First-principles data

With r2SCAN + T-matrix, we obtain for a P dopant on a N site (PN) in wurtzite InN (neutral) (remark: not checked against measurements) a frequency of the lowest phonon-scattering resonance, sharp or broad, determined from scattering phase shifts of 2.3 THz.
Calculations on Si on N's site in BN in F-43m (charge +2, 3 unpaired electrons) with r2SCAN + T-matrix (remark: not checked against measurements; the defect's scattering is probably a little low; a charged defect's resonance can depend on the cell's size; leaves out scattering by the defect's spin or reorientation) yield a frequency of the lowest phonon-scattering resonance, sharp or broad, determined from scattering phase shifts of 9.8 THz.
With r2SCAN + T-matrix, we obtain for a Sb dopant on a Ga site (SbGa) in zinc-blende GaAs in F4̄3m, No. 216 (neutral) (remark: not checked against measurements; rough, as its electronic state depends on the k-points) a frequency of the lowest phonon-scattering resonance, sharp or broad, determined from scattering phase shifts of 0.87 THz.
Calculations on a Ni interstitial (Niᵢ) in 4H-SiC (4H polytype, neutral) with r2SCAN + T-matrix (remark: not checked against measurements) yield a frequency of the lowest phonon-scattering resonance, sharp or broad, determined from scattering phase shifts of 4.9 THz.